Simulation summary

Within r2SCAN+rVV10, the reaction Si2H6(g) + Cl* → SiH3* + SiH3Cl(g) (exchange with a surface group; the two bonds swap partners) at a surface Si atom on Cl-terminated Si(001)-(2×1) (periodic surface cell, 2.36 nm²) (remark: not checked against measurements; includes a rearrangement after desorption) is found to have an effective energy barrier including the desorption step (largest climb from any state to any later state) of 2.37 eV.
The etch step (*O)2SiF2 + HF(g) + H2O(g) → (*O)SiF3 + *OH + H2O(g) (HF breaking the Si-O back bond, with H2O as the proton's relay) on a-SiO2, surface OH number density = 4.1 per nm² (one Si at the site coordinated before the step to F at 1.58 and 1.58 Å and O at 1.59 and 1.61 Å, 1.45 nm² simulation cell) was studied in HSE06-D3(BJ)//r2SCAN+rVV10 (remark: r2SCAN+rVV10 missed its lab check on barriers; a better way to the gas may need less; one patch of a glass that a learned potential made; one site of one small amorphous model; the reference surface relaxed to a lower form; the surface is metastable, as it has a lower form), where its overall activation barrier including product desorption (maximum energy increase from any state to a subsequent one) equals 0.90 eV.